DFT results

isolated slab with 6 metal-atom layers built from bulk antipolar Pbca ZrO<sub>2</sub> in the (100) orientation, indexed with a = 10.1 Å, b = 5.3 Å, c = 5.1 Å, coverage of 2 HF per 27 Å² on each surface | LDA on r2SCAN+rVV10 geometries (remark: not checked against measurements) | surface energy (mean of both faces, relative to the crystal and free HF at 0 K): -1.02 J/m2 | energy relative to the bulk monoclinic (P21/c) phase and free HF at 0 K: -256.5 meV per cation | energy of the crystal that it was cut from relative to the bulk monoclinic (P21/c) phase: 26.4 meV per cation | energy change from the bare film (per HF taken up, negative if favorable): -2.477 eV
free-standing (110) slab of nonpolar orthorhombic (Pbcn) Hf<sub>0.5</sub>Zr<sub>0.5</sub>O<sub>2</sub> with 3 cation layers, orientation given in the axes of a 5.0 × 5.7 × 5.2 Å cell, Hf planes alternating with Zr planes, both faces clean | one-shot HSE06 on r2SCAN+rVV10 orbitals and geometries (remark: not checked against measurements) | surface energy (mean of both faces): 1.40 J/m2 | energy relative to the bulk monoclinic (P21/c) phase: 656.3 meV per cation | energy of the crystal that it was cut from relative to the bulk monoclinic (P21/c) phase: 82.6 meV per cation
free-standing TiO<sub>2</sub> in the rutile structure (P42/mnm, (100) slab, thickness = 6 cation layers), 2×2 cell, with 3 × (O replaced by 2 F) on each face per 54 Å² cell | r2SCAN on r2SCAN+rVV10 geometries (remark: not checked against measurements) | surface energy (mean of both faces, relative to the crystal and free HF and H2O at 0 K): -0.46 J/m2 | energy change from the bare film (per O replaced by 2 F, taking up HF and giving off H2O, negative if favorable): -1.548 eV | magnitude of the difference between its faces' vacuum levels: 0.01 eV
NiAl (nickel monoaluminide) (Pm-3m), (5 -1 1) surface plane, unreconstructed, vicinal to Al-ended (100), second lowest-energy edge termination in PBEsol at midway chemical potentials, whose least coordinated atom is Al with 6 neighbours, stoichiometric | LDA on rescaled PBEsol geometries (remark: not checked against measurements) | surface energy (chemical potentials midway between the pure elements' limits): 2.30 J/m2